Computed values

NbTaCoO6 (P4_2nm) | r²SCAN+U | maximum integrated spin magnetization within an atomic sphere: 2.62 μB | E(best non-AM order) − E(best AM order): -3.5 meV per magnetic atom
Gd$_4$CoAt$_5$ (P$\bar{1}$) | r²SCAN+rVV10 | maximum integrated spin magnetization within an atomic sphere: 7.13 μB
GdPd$_3$ (Pm$\bar{3}$m) | r²SCAN | maximum integrated spin magnetization within an atomic sphere: 7.02 μB
VCr$_2$ (Cmcm) | r²SCAN | maximum integrated spin magnetization within an atomic sphere: 2.22 μB
Hf5Fe4In (P4/mmm) | r²SCAN | maximum integrated spin magnetization within an atomic sphere: 1.45 μB
Rb2AgCuCl6 (I4/mmm) | r²SCAN+U+rVV10 | maximum integrated spin magnetization within an atomic sphere: 0.32 μB
Cs3Hg2PdF9 (P-3m1) | r²SCAN | maximum integrated spin magnetization within an atomic sphere: 1.35 μB
Y2VIr4Ge3 (P-4m2) | r²SCAN | maximum integrated spin magnetization within an atomic sphere: 1.05 μB
Fe$_2$TcCl$_8$ (C2/m) | r²SCAN+U+rVV10 | maximum integrated spin magnetization within an atomic sphere: 3.46 μB
Mn2PdO6 (C2/m) | r²SCAN+U+rVV10 | maximum integrated spin magnetization within an atomic sphere: 2.71 μB
Mn$_2$F$_7$ (C2/c) | r²SCAN+U+rVV10 | maximum integrated spin magnetization within an atomic sphere: 2.83 μB | E(best non-AM order) − E(best AM order): -68 meV per magnetic atom
ThIr$_3$B$_2$ (P6/mmm) | r²SCAN | maximum integrated spin magnetization within an atomic sphere: 0.10 μB